Simulation summary

Ta on Ge's site in diamond-cubic Ge in Fd-3m (charge -1, 2 unpaired electrons) was studied in hybrid DFT (HSE06) (remark: from a small supercell, whose images affect the defect strongly), where its Ta self-force constant (same in all directions) equals 15.6 eV/Å².